DFT results

* fluorinated (0001)-oriented alpha-phase Al2O3, fluorine areal density 10.2×10¹⁴ cm⁻², reaction Al* + 3 F* + 3 HNMe2(g) → Al vacancy + Al(NMe2)3(g) + 3 HF(g) at a top Al atom (originally bonded to 3 F and 3 O), surface: rebuilt, cell area: 1.37 nm²: ωB97M-V//r2SCAN+rVV10 (remark: r2SCAN+rVV10 missed its lab check on which materials etch; the starting site has a lower form; the surface has many rebuilt forms, and lower ones may exist) total reaction energy per atom removed 7.66 eV
* alpha-AlF3 (01-12) slab with one surplus AlF3 formula unit on the surface, reaction Al* + 3 F* + 2 HCOOH(g) → AlF(HCOO)2(g) + 2 HF(g) at the added Al atom (originally bonded to 5 F), surface unit cell of 1.92 nm²: ωB97M-V//r2SCAN+rVV10 (remark: r2SCAN+rVV10 missed its lab check on which materials etch) total reaction energy per atom removed 3.10 eV